First-principles data

[HSE06] Sb4SiTe7 [P-3m1], (0001) facet, Te-terminated, with Sb, Te and Sb beneath, from the bulk band edges: ionisation energy = 4.59 eV
[r2SCAN+U] KNiGa2(PO4)3·2H2O [C2/c], (001) facet, O-terminated, with half a plane of H and OH beneath, from the bulk band edges: ionisation energy = 7.97 eV